1. amorphous InGaZnO4 (cooled at 270 K/ps), O atom (bonded to 1 In and 2 Ga; 2.78 Å from the defect) at an O vacancy (charge +2; the missing O was bonded to 1 Ga and 2 Zn; nearest metals Zn at 2.2 Å, Zn at 2.4 Å, Ga at 2.5 Å, Ga at 2.7 Å and Ga at 2.7 Å): LAK on r2SCAN geometries (remark: such values missed their lab check; a learned potential made the glass; includes a lasting rearrangement of the glass) ¹⁷O quadrupole coupling constant (C_Q) -2.47 MHz